First-principles data

Ga DB backed by three N atoms near the GaN(0001)/Al$_2$SiO$_5$ interface, 0.9 Å into the GaN from interface 1, the Ga face, (0001), of GaN against Al2SiO5, total charge 0, reaction: among the atoms of Ga• + H2, a step that breaks H-H and forms Ga-H; RPBE (remark: one path at one site in one model; the end was held apart, and is no minimum; not checked against measurements); energy of the final state relative to the neutral dangling bond alone and H2 in the gas: 1.95 eV